Simulation summary

- SiC (F-43m), Bi on Si's site at the antiphase boundary on (110), after sliding sideways from the ideal structure, charge +1: HSE06 on r2SCAN geometries (remark: not checked against measurements; the reference site may not be converged) segregation energy at the site closest to the fault plane (negative = bound) -0.749 eV
- Ru (P63/mmc), Ge on Ru's site at the coherent twin boundary on (10-11): RPBE on r2SCAN geometries (remark: not checked against measurements) segregation energy at the smaller site in the fault plane (negative = bound) -0.597 eV
- Ti in place of one Si atom in the top plane of the Co/Si-terminated CoSi(100) surface: BEEF-vdW on rescaled rev-vdW-DF2 geometries (remark: the same calculation in rev-vdW-DF2 missed its lab check on pure metals) E$_{seg}$ (vs. equivalent site 4.4 Å deep, negative when this site is preferred) -0.01 eV